Calculated properties

Task: estimate the HSE06 + SOC result for CuGa3As2Se2 (P-4m2).
Answer: undoped Seebeck coefficient at 600 K in the density-of-states scattering model -762 μV K⁻¹ and undoped Seebeck coefficient at 900 K in the density-of-states scattering model -496 μV K⁻¹

Q: What does r2SCAN give for melilite-type ZnSr2Ge2O7?
A: The mean phonon frequency ⟨ω⟩ for Sr atoms is 125 cm-1, the mean phonon frequency ⟨ω⟩ for Zn atoms is 194 cm-1, the mean phonon frequency ⟨ω⟩ for Ge atoms is 297 cm-1 and the mean phonon frequency ⟨ω⟩ for O atoms is 440 cm-1.

Task: estimate the r²SCAN + SOC result for GeSbTe3 (R-3) (remark: The undoped crystal's own electrons and holes change the coefficient by 10 μV/K or more up to 10¹⁸ per cm³ at 300 K, up to 10¹⁹ at 600 K and up to 10²⁰ at 900 K, and the second set's often at heavier doping and lower temperature too. Those values, of which some even have their sign reversed, hang on the gap, and on giving electrons and holes the same relaxation time. r2SCAN usually makes a gap too narrow. HSE06 gives these bands a gap of 0.34 eV).
Answer: ratio of electrical conductivity to relaxation time at 300 K without doping 0.017 ×10¹⁸ per Ω m s, ratio of electrical conductivity to relaxation time at 600 K without doping 0.41 ×10¹⁸ per Ω m s and ratio of electrical conductivity to relaxation time at 900 K without doping 1.5 ×10¹⁸ per Ω m s

Q: What does r2SCAN give for VSrSeO6 (P-31c) (at 300 kelvin)?
A: The median free path ℓ of the phonons that carry heat is 20 nm, the median velocity of the phonons responsible for heat conduction is 3.2 km/s and the median lifetime of heat-carrying phonons is 6.1 ps.